Computed values

Task: estimate the r2SCAN result for iron incorporated on the titanium sublattice in anatase titanium dioxide (overall spin moment 5 μB when the defect charge is -1, 4 μB when it is -2) (remark: one charge would lose its carrier to a band; depends on the cell's size; such energies were too low in their lab check).
Answer: vertical photoionization energy (electron release from charge -2) 0.11 eV

Task: estimate the DD-r2SCAN result for a vacancy of Hf next to a vacancy of O in monoclinic HfO2 (P21/c) (on the O site with 3 Hf neighbours at a mean 2.08 Å, net spin 0 μB at charge -2 and 1 μB at charge -3, in a metastable form at charge -3) (remark: such values missed their lab check).
Answer: vertical photoionization energy (electron release from charge -3) 2.44 eV